DFT results

AlMo7 (Fm-3m) by LDA (remark: doubtful) => density of states within about 0.2 eV of the Fermi level 1.021 states/eV per atom